Simulation summary

Within MS1, Mg2Cd2HgSeTe4 in Cm is found to have a cell volume per atom of 33.4 Å^3/atom.